Crystal, System, Theory, Remark, Log10 of the binding constant at 25 °C
conversion of aqueous [Co(H₂O)₆]²⁺ to [Co(H₃SiO₄)(H₂O)₅]⁺ by uptake of H₃SiO₄⁻ and loss of H₂O, "ligand, in any protonation state: silicate", LC-ωPBE-D3(BJ)/SMD//B3LYP-D4 with no outer waters, the same calculation in ωB97M-V/SMD missed its lab check; the method's mean absolute error on like measurements is 8.8 log units, 9.6